First-principles data

Task: estimate the r2SCAN result for amorphous In-Mg-Zn oxide (In:Mg:Zn = 3:1:2) (remark: a learned potential made the glass; not checked against measurements).
Answer: average QTAIM (Bader) atomic charge of In 1.91 e, average QTAIM (Bader) atomic charge of Mg 1.75 e, average QTAIM (Bader) atomic charge of Zn 1.28 e and average QTAIM (Bader) atomic charge of O -1.34 e

Task: estimate the r2SCAN+rVV10 result for the polar Pca2₁ phase of HfO₂ with 6.25 cat.% In and compensating vacancies on 1.56% of O sites (clamped to the polar phase's (001) plane at +2% biaxial strain, in its own lowest orientation, one quasi-random Hf30In2O63 cell).
Answer: average AIM (Bader) charge of In 2.00 e, average AIM (Bader) charge of Hf 2.73 e and average AIM (Bader) charge of O -1.36 e